[r2SCAN meta-GGA] Ti6ZnSn (space group Pm-3) (remark: metallic, and in good metals electrons carry most of the heat): carrier thermal conductivity at 300 K according to the Wiedemann–Franz law = 8.5 W/mK, ratio of bulk modulus to shear modulus = 1.82, longitudinal wave velocity = 5.83 km/s, transverse speed of sound = 3.28 km/s, average elastic wave velocity vm = 3.65 km/s, Debye temp. = 422 K, minimum lattice thermal conductivity = 1.0 W/mK